First-principles data

Si3N4 [P31c], α-Si3N4-type structure, in shear on (0001) along [-12-10], other stresses relaxed
functional: r2SCAN
remark: the indices depend on the axes' setting, which may be turned 180° about c from the usual one
distance between the Si-N neighbours that the load stretches most (at 0% shear strain): 1.719 Å
distance between the Si-N neighbours that the load stretches most (at 1.4% shear strain): 1.723 Å
distance between the Si-N neighbours that the load stretches most (at 3.5% shear strain): 1.730 Å
distance between the Si-N neighbours that the load stretches most (at 7% shear strain): 1.741 Å
distance between the Si-N neighbours that the load stretches most (at 10.5% shear strain): 1.752 Å
distance between the Si-N neighbours that the load stretches most (at 14% shear strain): 1.765 Å

Si [Fd-3m], Pt on Si's site at the perfect screw dislocation, Burgers vector 1/2⟨110⟩, line along ⟨110⟩, core structure: glide set, reconstructed with a double period, one defect per 15.4 Å of line
functional: r2SCAN
distance from Pt to its nearest atom (at the core, charge 0): 2.35 Å
Löwdin charge of Pt (at the core, charge 0): 0.31 e
distance of its best site from the core's centre (charge 0): 2.7 Å
excess Voronoi volume of its best site in the clean core (charge 0): 4.8 %

unsupported 6-cation-layer (100) slab cleaved from ferroelectric o-ZrO2 (Pca21), polar axis c, with 1 H2O taken up on each face per 26 Å² cell
functional: HSE06 on r2SCAN+rVV10 geometries
remark: not checked against measurements; the bare film is only metastable; sensitive to the arrangement of H
change in ionisation energy from the bare film (from the bulk band edge, mean of both faces): -0.60 eV

Si at the Σ5 (001) twist grain boundary in bcc W, substituting for W, 1.99 solute atoms per nm²
functional: PBEsol+SOC + Landauer transport
remark: the same calculation in r2SCAN missed its lab check on pure metals' clean boundaries; may not be converged
specific resistance added to the clean boundary's: -0.32 fΩ m²
specific resistance: 1.93 fΩ m²
mean electron reflection probability: 61.2 %
Landauer conductance per area: 0.3165 ×10¹⁵ S/m²

an interstitial O2 molecule in amorphous In-Ga-Zn oxide (In:Ga:Zn = 2:1:3), at a site beside a void where it rests at charge 0 as a triplet O2 molecule, with O bonded to no metal, and O bonded to Zn at 2.39 Å, Fermi level at the conduction band minimum, against O2 gas
functional: HSE06
remark: a learned potential made the glass; not checked against measurements, and a related check on crystals missed; without dispersion; one site in one model
formation energy (charge -2): 0.11 eV

interstitial H near the a-La2O3/a-SiO2 interface, 1.6 Å into the amorphous La2O3 from interface 1, bonded to 1 La + 1 O at charge +1, bonded to 3 La at charge -1, Fermi level at the VBM of amorphous La2O3, against H2 molecules
functional: HSE06
remark: one site in one model; not converged with the cell's size; its depth differs with its charge; not checked against measurements
formation energy (charge -1): 3.66 eV

reaction of H3O⁺(aq) with the AlN model cluster Al(OH)2(H2O)-NH2 that hydrolyzes the Al–N bond, 3 further explicit waters, etchant at 1 mol/L, hydrolysis
functional: ωB97M-V/C-PCM//B3LYP-D4
remark: this method missed its lab check; the metal has fewer neighbors than in many solids, so may react far more easily than its film; the metal may hold too few waters; ωB97M-V's barriers on metals are below measured ones
Gibbs energy barrier at 25 °C (largest rise from the reactants or any minimum reached first): 37.8 kJ/mol
log10 of the Eyring rate per bond in s⁻¹ (25 °C, 1 mol/L of etchant): 6.2

aqueous [Cu(NH3)4(H2O)]³⁺, square pyramidal, singlet
functional: ωB97M-V/SMD//B3LYP-D4 with no outer waters
lowest Wiberg bond order from Cu to ammonia: 0.35
highest Wiberg bond order from Cu to ammonia: 0.36
Wiberg bond order from Cu to water: 0.06